First-principles data

| Compound | Case | Theory | Remark | in-plane surface stress τ in the direction of the 5.03 Å cell vector (positive in tension) [N/m] | Surface stress perpendicular to the 5.03 Å cell edge (tensile positive) [N/m] | Magnitude of the shear component of the surface stress along the 5.03 Å axis [N/m] |
|---|---|---|---|---|---|---|
| substrate-free ZrO2 film 8 cation layers thick, cut parallel to the (010) plane of the non-polar Pbcn crystal | indices based on a 5.0 × 5.6 × 5.2 Å unit cell, bare surfaces | r2SCAN+rVV10 | not checked against measurements; the Pbcn crystal isn't quite a minimum; it may have no barrier to the lower form; only metastable | 0.03 | -5.81 | 0.01 |